First-principles data

AlPtY2(110) surface (P4/mmm), d_slab = 10.0 Å
functional: r2SCAN+D3(BJ)+SOC
WF: 3.54 eV